When the gallium arsenide(100) surface in P4_2/mnm (6.9 Å slab) is calculated with SCAN+rVV10, the conduction band minimum below the vacuum level is 4.27 eV. In experiments on GaAs (F-43m), the electron affinity is 4 eV (single crystal, (100) face, photoemission yield spectroscopy).
We ran r2SCAN+rVV10 on the SrPdF6(11-20) surface in R-3m (7.3 Å slab) and found that its calculated band gap Eg is 2.54 eV.
When Zr4CoNi in Cmme is calculated with EAM (force field), the ΘD (elastic) is 283.9 K.
When Ti3Pt2NiAl3 in P-62m is calculated with HSE06, the formation energy per atom is -0.90 eV atom⁻¹.
We ran PBEsol on Ca2ZnCu11Ge4 in I4/mmm and found that its average volume per atom is 14.6 A^3/atom.
When the (001) surface of V2W5 in C2/m (20.6 Å film) is calculated with HSE06, the calculated band gap Eg is 0.00 eV.
When Zn substituting for Hg (site 2 of 4) in Cd3Hg4STe6 in P1 (1 in 8) is calculated with r2SCAN, the unit-cell parameter a is 4.559 Å, the b is 7.887 Å, the lattice constant c is 13.60 Å, the mean distance between the dopant and its 4 nearest neighbours is 2.659 Å and the lattice volume change on a per-atom basis is -1.524 %.
We ran r2SCAN on Mo2W2ReS9Te in Cm (remark: doubtful: it includes the strain energy of another functional's geometry) and found that its formation energy per atom is -0.75 eV atom⁻¹.
When Mn4AlSnC2 in P-6m2 is calculated with BLYP (remark: not the ground state), the average DOS within approximately ±0.4 eV of the Fermi level is 0.668 states/eV per atom, the electron spin polarization in an energy window around EF is -33.39 % and the highest spin magnetic moment among all atomic sites is 2.354 μ_B.
When BaTeI in Immm is calculated with HSE06, the calculated minimum direct energy gap is 1.991 eV.
When CaRhFeAs2 in F222 is calculated with optB86b-vdW, the calculated band gap Eg is 0.00 eV.
When the V3Ru5(100) surface in Pbam (7.8 Å slab) is calculated with r2SCAN, the surface energy σ is 3.20 J m⁻².
We ran LAK on Ga2Al6N7P in P3m1 (remark: doubtful: it includes the strain energy of another functional's geometry) and found that its formation energy per atom is -1.17 eV atom⁻¹.
We ran PBEsol on the Ga_{Zn} defect in ZnInPS in R3m (site fraction 1/7) and found that its energy of substitution is 1.07 eV.
When the Cu_{Al} defect in tetracalcium trialuminate in I-43m (site fraction 1/12) is calculated with r2SCAN, the energy of substitution is 7.62 eV.
We ran PET-OMat-S (machine-learned potential) on the neutral Pd_{Cu} defect in Pd2CuIn in I4/mmm (32-site supercell, all Δμ = 0 relative to the elemental phases) and found that its defect formation energy is -0.24 eV.
We ran PBEsol on InGaS2Se in Cm (remark: doubtful: the gap is so narrow that the bands may be inverted) and found that its electron effective mass is 0.14 m0.
When Ca2Pt3PdAl4 in P-4m2 is calculated with r2SCAN, the unit-cell parameter a is 4.310 Å and the lattice constant c is 10.07 Å.
We ran HSE06 on a (001)-oriented film of Sc4TiSb5 (approximately 14 Å thick, {100} in cubic notation) and found that its calculated band gap Eg is 0.00 eV.
When the Zn_{In} defect in Sc3Rh2In3 in P-62m (site fraction 1/9) is calculated with r2SCAN, the energy of substitution is 0.47 eV.
When the LaCo2AsN(100) surface in Cmcm (3.7 Å slab) is calculated with HSE06 (remark: doubtful: it includes the strain energy of another functional's geometry), the surface energy σ is 1.20 J m⁻².
When the Au_{Cd} defect in MgCdSn2As4 in I-4 (site fraction 1/8) is calculated with HSE06, the calculated maximum bandgap in the neighbourhood of the Fermi energy is 0.574 eV and the calculated ε(lowest unoccupied) − ε(highest occupied) is 0.000 eV.
We ran r2SCAN on scandium(III) telluride in P-1 and found that its unit-cell parameter a is 4.144 Å, its b is 7.263 Å and its lattice constant c is 10.46 Å.
We ran GAM on the Ba2CdP2(110) surface in Cmc2_1 (12.9 Å slab) (remark: doubtful: it includes the strain energy of another functional's geometry) and found that its surface energy σ is 0.62 J m⁻².